Calculated properties

We ran M06-SX on CsSe4TlY2 [P-6m2] and found that its computed Eg (direct) is 3.029 eV.